Calculated properties

Formula; Space group; Case; Theory; Density of electronic states g(E) within roughly 0.4 eV on either side of the Fermi level [states/eV per atom]
SrAu3Ag2; P6/mmm; -; DFT-HSE06; 0.340
SnTa3; P4/mmm; neutral Ta-on-Sn antisite defect, 32-atom simulation cell; r2SCAN+SOC; 0.647